First-principles data

When monoclinic InAl₃N₄ (Pm) ((010) plane strained biaxially by +1%) is calculated with PET-OMAD-S (machine-learned potential), the strain energy per atom is 2.445 meV atom⁻¹ and the mean in-plane stress σ_∥ (positive = tensile) is 3.376 GPa.

We ran rVV10 on orthorhombic lead(II) oxide ((100) plane strained biaxially by +1%) and found that its strain energy per atom is 1.102 meV atom⁻¹ and its mean in-plane stress σ_∥ (positive = tensile) is 0.857 GPa.